* rutile GeO2 (P42/mnm), As on Ge's site, charge 0, spin 1/2, about D2h symmetry, nucleus: Ge with 6 O at 1.88 to 1.91 Å, 3.45 Å from the atom with the most spin, mean of 4 alike: HSE06 hybrid DFT (remark: this charge is never the stable one; the isotropic part lacks core polarization) ⁷³Ge A-tensor principal component with the smallest absolute value -13.9 MHz, ⁷³Ge hyperfine principal value A_2 (ordered by magnitude) -14.0 MHz, ⁷³Ge principal hyperfine coupling constant (largest in magnitude) -14.8 MHz